Calculated properties

According to TASK, H interstitial (H_i) near the interface, o-HfO2(100) on a-SiO2 (depth of 1.0 Å in amorphous SiO2 from interface 2, 1 O neighbor(s) in charge state +1, 1 Hf and 1 Si neighbor(s) in charge state -1) (remark: one site in one model; the same calculation in HSE06 missed its lab check) has an ε(+1/-1) − E_VBM (orthorhombic HfO2) of 4.08 eV. According to HISS, interstitial H near the interface of orthorhombic HfO2(100) on amorphous Al2O3 (6.3 Å into the orthorhombic HfO2 from interface 2, bonded to 1 O at charge +1, bonded to 2 Hf at charge -1) (remark: one site in one model; a metastable level in HSE06; the H stays a proton, with its electrons on the stack's own atoms; its depth differs with its charge; the same calculation in HSE06 missed its lab check) has an ε(+1/0) − E_VBM (orthorhombic HfO2) of 6.49 eV.